First-principles data

We ran r²SCAN on Hf₃ZnC₂Bi (space group C2/m) and found that its formation energy is -0.8 eV/atom.
We ran r²SCAN+rVV10 on LiCaAs (space group P6₃/mmc) and found that its formation energy is -1.2 eV/atom.
When Ca₃Fe₁₂Ti₁₆GeO₄₈ (space group Cm) is calculated with r²SCAN+U, the formation energy is -2.7 eV/atom.
We ran rev-vdW-DF2 on La₆GeTe₅ (space group P3̄m1) and found that its formation energy is -1.5 eV/atom.
When Lu₅Ta₂N₅ (space group I4/mmm) is calculated with r²SCAN, the formation energy is -1.7 eV/atom.
When CaHf2ZrN4 (space group R-3m) is calculated with r²SCAN, the formation energy is -1.9 eV/atom.
We ran HSE06 on KNdCuWO₆ (space group P2₁) and found that its formation energy is -2.2 eV/atom.
When Cu₁₆Zn₇InSn₈NTe₇Se₂₄ (space group Cm) is calculated with HSEsol, the formation energy is -0.4 eV/atom.
We ran r²SCAN+rVV10 on magnesium difluoride (MgF₂) (space group P2/m) and found that its formation energy is -3.8 eV/atom. In the lab, MgF2 (P42/mnm) shows a formation enthalpy of -263.5 kcal/mol (single crystal, 298 K).
When Bi₂TeO₆ (space group Cmce) is calculated with r²SCAN, the formation energy is -1.3 eV/atom.
When CuO (space group P-1) is calculated with r²SCAN+U+rVV10, the formation energy is -0.8 eV/atom. When CuO (C2/c) is measured, the formation enthalpy is -155.85 kJ/mol (298 K).
We ran r²SCAN on NiZr₂Te₄ (space group C2/m) and found that its formation energy is -0.9 eV/atom.